Calculated properties

Formula, Case, Functional, Remark, log10(k/s⁻¹) from the adsorbed state at 250 °C
amorphous HfO2 with 6.7 OH per nm², "reaction O-[C3H9Si]* + HfCpCl3 → O-Hf(C5H5)Cl2* + [C3H9Si]Cl (HfCpCl3 = trichloro(cyclopentadienyl)hafnium) at a full inhibitor layer of (dimethylamino)trimethylsilane (bound by SiMe3(NMe2) + H* → SiC3H9* + C2H7N; 2.5 per nm²), less one molecule per cell,, 1.19 nm² cell, gas at 10 Pa", transition-state theory on rev-vdW-DF2//r2SCAN+rVV10, not checked against measurements; one patch of a glass that a learned potential made; with estimated vibrations, -7.0
pristine W(110), "reaction [C5H14NSi]* + Zr(NMe2)4 → NMe2* + [C5H14NSi]Zr(NMe2)3* (Zr(NMe2)4 = tetrakis(dimethylamido)zirconium) at a full inhibitor layer of (dimethylamino)trimethylsilane (bound by SiMe3(NMe2) → SiC5H14N* + ½ H2; 2.0 per nm²), supercell area 1.48 nm², p_gas = 10 Pa", transition-state theory on optB88-vdW//r2SCAN+rVV10, not checked against measurements; with estimated vibrations, -12.6
"dried amorphous SiO2, with strained, exposed Si and 1.4 free OH per nm²", "reaction O-H* + SiMe3(NMe2) → O-SiMe3* + HNMe2 (SiMe3(NMe2) = (dimethylamino)trimethylsilane), 1.45 nm² cell, gas at 10 Pa", transition-state theory on HSE06-D3(BJ)//r2SCAN+rVV10, r2SCAN+rVV10 missed its lab check on sticking probabilities; one patch of a glass that a learned potential made; the slab has a lower form; with estimated vibrations, 1.2
amorphous Al2O3 film surface with an areal OH density of 7.2/nm², "reaction Mo(CO)6 → Mo(CO)5* + CO at a full inhibitor layer of butanoic acid (bound by nPrCOOH + OH* → C4H7O2* + H2O; 4.5 per nm²), less one molecule per cell,, supercell area 1.11 nm², p_gas = 10 Pa", transition-state theory on ωB97M-V//r2SCAN+rVV10, not checked against measurements; an unconfirmed saddle; one patch of a glass that a learned potential made; the reference layer relaxed to a lower form; the slab has a lower form; with estimated vibrations, -7.3
"NH2/NH-terminated amorphous Si3N4 (4.3 NH2/nm², 4.3 NH/nm²)", "reaction NH2* + BuNH2 → C4H10N* + NH3 (BuNH2 = butylamine), supercell area 1.16 nm², p_gas = 10 Pa", transition-state theory on HSE06-D3(BJ)//r2SCAN+rVV10, r2SCAN+rVV10 missed its lab check on sticking probabilities; a higher saddle may lie on the way; its edge-sharing tetrahedra may be unusually reactive; one patch of a glass that a learned potential made; the slab has a lower form; with estimated vibrations, -3.5
amorphous MoO3 with 4.1 OH/nm² (model of the native oxide on Mo), "reaction Ru(tmm)(CO)3 → Ru(tmm)(CO)2* + CO (Ru(tmm)(CO)3 = tricarbonyl(trimethylenemethane)ruthenium), supercell area 1.46 nm², p_gas = 10 Pa", transition-state theory on HSE06-D3(BJ)//r2SCAN+rVV10, "r2SCAN+rVV10 missed its lab check on sticking probabilities; a lower path may exist; its electronic state is in doubt; may be too low, as electrons probably enter the slab's coarsely sampled conduction band; one patch of a glass that a learned potential made; with estimated vibrations", -6.1
amorphous Ta2O5 film surface with an areal OH density of 4.7/nm², "reaction O-H* + MoOCl4 → O-MoCl4(OH)*, supercell area 1.27 nm², p_gas = 10 Pa", transition-state theory on ωB97M-V//r2SCAN+rVV10, r2SCAN+rVV10 missed its lab check on sticking probabilities; includes a surface proton's move; one patch of a glass that a learned potential made; the slab has a lower form; with estimated vibrations, 3.1
pristine Cu(111), "reaction HfCp(NMe2)3 → Hf(C5H5)(NMe2)2* + NMe2* (HfCp(NMe2)3 = (cyclopentadienyl)tris(dimethylamido)hafnium) at a full inhibitor layer of acetic acid (bound by AcOH → C2H3O2* + ½ H2; 6.7 per nm²), less one molecule per cell,, supercell area 1.48 nm², p_gas = 10 Pa", transition-state theory on rev-vdW-DF2//r2SCAN+rVV10, "not checked against measurements; a surface atom is drawn up, over an unknown barrier; from a constrained structure, not a true saddle; the inhibitors move aside, over an unknown barrier; with estimated vibrations", -2.2
clean TiN(100), "reaction [C5H7O2]* + Ru(chd)(CO)3 → [C5H7O2]Ru(chd)(CO)2* + CO (Ru(chd)(CO)3 = tricarbonyl(1,3-cyclohexadiene)ruthenium) at a full inhibitor layer of acetylacetone (enol) (bound by Hacac → C5H7O2* + ½ H2; 3.4 per nm²), less one molecule per cell,, supercell area 1.78 nm², p_gas = 10 Pa", transition-state theory on rev-vdW-DF2//r2SCAN+rVV10, "not checked against measurements; from a constrained structure, not a true saddle; its electronic state is in doubt; with estimated vibrations", -11.8
"hydroxylated monoclinic ZrO2(-111), with 4.5 bridging OH per nm²", "reaction O-[C6H11]* + Ru(EtCp)2 → O-Ru(EtCp)* + [C6H11]EtCp (Ru(EtCp)2 = bis(ethylcyclopentadienyl)ruthenium) at a full inhibitor layer of 3-hexyne (bound by hexyne + H* → C6H11*; 3.0 per nm²), less one molecule per cell,, 1.33 nm² cell, gas at 10 Pa", transition-state theory on optB88-vdW//r2SCAN+rVV10, "not checked against measurements; from a constrained structure, not a true saddle; the reference layer relaxed to a lower form; with estimated vibrations", -17.2
"Si(100)-(2×1), with one H on each dimer atom", "reaction Si-H* + HfCl4 → Si-Cl* + HfHCl3 at a full inhibitor layer of butylphosphonic acid (bound by BuPO3H2 + H* → PC4H10O3* + H2; 5.1 per nm²), less one molecule per cell,, 1.18 nm² cell, gas at 10 Pa", transition-state theory on HSE06-D3(BJ)//r2SCAN+rVV10, not checked against measurements; with estimated vibrations, -3.3
bare Ru(0001), "reaction Ru(tmm)(CO)3 → C7H5O3Ru* + H* (by C-H scission; Ru(tmm)(CO)3 = tricarbonyl(trimethylenemethane)ruthenium) at a full inhibitor layer of benzaldehyde (bound by benzaldehyde → C7H5O* + ½ H2; 2.5 per nm²), 1.57 nm² cell, gas at 10 Pa", transition-state theory on optB88-vdW//r2SCAN+rVV10, "not checked against measurements; the inhibitors move aside, over an unknown barrier; with estimated vibrations", -9.1